r²SCAN shifted to the HSE06 gap predicts that trigonal CaMg₂P₂ [P-3m1] has a long-wavelength index of refraction of 2.63, a high-frequency dielectric constant of 6.91, a refractive index at a wavelength of 589 nm of 2.86, a long-wavelength birefringence of 0.051, a birefringence value (Δn) at λ = 589 nm of 0.070 and an E_onset (direct absorption, α = 1/μm) of 3.21 eV.